{"compound": "monoclinic AgGaP₂S₆", "space_group": "C2", "method": "HSE06+D3", "calculated band gap Eg [eV]": 2.14}